We ran r2SCAN+rVV10 on Ni₃Ba₂ in P3̄m1, #164 and found that its total magnetic moment per atom is 0.09 Bohr magnetons per atom.